Simulation summary

## Ti2Pt3Ni3 (Pmmm), +0.5% uniaxial strain along [010]
DFT (r2SCAN) results
ΔE vs. the undeformed cell: 0.205 meV per atom
uniaxial stress (tension positive): 1.200 GPa

## r-BN (R3m), +4.5% shear strain between [1-100] and [11-20]
rVV10 results
ΔE vs. the undeformed cell: 19.49 meV per atom
stress in shear: 15.38 GPa

## Si5GeC4 (Imm2), -2% uniaxial strain along [100]
PET-MAD-S 1.6 (machine-learned potential) results
ΔE vs. the undeformed cell: 4.743 meV per atom
uniaxial stress (tension positive): -6.412 GPa

## Pt7Ni4 (P-1), +2% biaxial strain in the (010) plane
PET-OMat-S (machine-learned potential) results
ΔE vs. the undeformed cell: 9.860 meV per atom
⟨σ∥⟩ (tension positive): 5.537 GPa

## cadmium dolomite (MgCdC2O6), -1.5% uniaxial strain along [11-20]
DFT (PBEsol) results
ΔE vs. the undeformed cell: 1.248 meV per atom
uniaxial stress (tension positive): -2.426 GPa

## tetragonal tungsten monoboride, -0.5% biaxial strain in the (110) plane
PET-OMat-S (machine-learned potential) results
ΔE vs. the undeformed cell: 1.113 meV per atom
⟨σ∥⟩ (tension positive): -3.448 GPa

## D019 Ti3In, -1% biaxial strain in the (0001) plane
PET-OMat-S (machine-learned potential) results
ΔE vs. the undeformed cell: 1.842 meV per atom
⟨σ∥⟩ (tension positive): -1.956 GPa

## HfWMn4 (F-43m), +1.5% uniaxial strain along [111]
DFT (r2SCAN) results
ΔE vs. the undeformed cell: 2.483 meV per atom
uniaxial stress (tension positive): 4.082 GPa

## PbSn2Se3 (Immm), +0.75% biaxial strain in the (001) plane
DFT (r2SCAN) results
ΔE vs. the undeformed cell: 0.969 meV per atom
⟨σ∥⟩ (tension positive): 0.708 GPa

## Sb2Se2Te (R-3m), -2% uniaxial strain along [0001]
r2SCAN+D4 results
ΔE vs. the undeformed cell: 1.149 meV per atom
uniaxial stress (tension positive): -0.605 GPa

## Cs2ScI5 (P4/mmm), +0.75% uniaxial strain along [001]
MS-PBEl results
ΔE vs. the undeformed cell: 0.243 meV per atom
uniaxial stress (tension positive): 0.180 GPa

## Zn2Si2PSb2As (C2), +4.5% biaxial strain in the (001) plane
DFT (r2SCAN) results
ΔE vs. the undeformed cell: 36.18 meV per atom
⟨σ∥⟩ (tension positive): 5.183 GPa

## Ru3Ni3Ge2Si2 (Cm), -1% biaxial strain in the (010) plane
SevenNet-l3i5 (machine-learned potential) results
ΔE vs. the undeformed cell: 1.101 meV per atom
⟨σ∥⟩ (tension positive): -1.251 GPa

## Ta2W3Mo2 (R-3m), +2% biaxial strain in the (0001) plane
PET-MAD-S 1.6 (machine-learned potential) results
ΔE vs. the undeformed cell: 14.44 meV per atom
⟨σ∥⟩ (tension positive): 6.982 GPa

## lonsdaleite germanium, +4.5% biaxial strain in the (11-20) plane, other dimensions held
PET-OMAD-S (machine-learned potential) results
ΔE vs. the undeformed cell: 39.27 meV per atom
⟨σ∥⟩ (tension positive): 5.592 GPa

## diiron boride (I4/mcm), +2.4% biaxial strain in the (001) plane
r2SCAN+rVV10 results
remark: doubtful
ΔE vs. the undeformed cell: 11.56 meV per atom
⟨σ∥⟩ (tension positive): 8.270 GPa